DFT results

| formula | space group | system | functional | remark | result | expt. |
|---|---|---|---|---|---|---|
| free-standing (110) slab of nonpolar orthorhombic (Pbcn) Hf₀.₅Zr₀.₅O₂ with 4 cation layers | - | indexed on a 5.0 × 5.7 × 5.2 Å cell, Hf and Zr in alternate planes, with 2 H2O taken up on each face per 39 Å² cell | r2SCAN+rVV10 | this method missed its lab check | specific surface energy (mean of both faces, relative to the crystal and free H2O at 0 K) 0.08 J/m2; adsorption energy per H₂O relative to the bare film (negative if favorable) -2.044 eV | - |
| Pt | Fm-3m | (553) surface, unreconstructed, vicinal to (111) | PBEsol | not checked against measurements | specific surface energy 1.97 J/m2 | Pt (Fm-3m): mean surface energy = 2.28 J/m² (at the melting point) |
| slab model of the antipolar orthorhombic Pbca ZrO₂ (201) surface (free-standing, 8 cation layers) | - | indexed on a 10.1 × 5.3 × 5.1 Å cell, with 6 H2O taken up on each face per 75 Å² cell | r2SCAN on r2SCAN+rVV10 geometries | the same calculation in r2SCAN+rVV10 missed its lab check | specific surface energy (mean of both faces, relative to the crystal and free H2O at 0 K) -0.13 J/m2; adsorption energy per H₂O relative to the bare film (negative if favorable) -1.303 eV | - |
| slab model of the orthorhombic Pca21 HfO₂ (100) surface (free-standing, 6 cation layers) | - | polar axis c, bare | one-shot HSE06 on r2SCAN+rVV10 orbitals and geometries | not checked against measurements; it may have no barrier to the lower form; only metastable | specific surface energy (mean of both faces) 1.53 J/m2; energy above the bulk monoclinic (P21/c) polymorph 474.3 meV per cation | - |
| a free-standing (001) film of 6 cation layers cut from α-PbO2-type (Pbcn) TiO2 | - | indexed on a 4.5 × 5.5 × 4.9 Å cell, 2×1 cell, with 2 HF taken up on each face per 50 Å² cell | PBEsol on r2SCAN+rVV10 geometries | not checked against measurements | specific surface energy (mean of both faces, relative to the crystal and free HF at 0 K) 0.09 J/m2; adsorption energy per HF relative to the bare film (negative if favorable) -1.721 eV | - |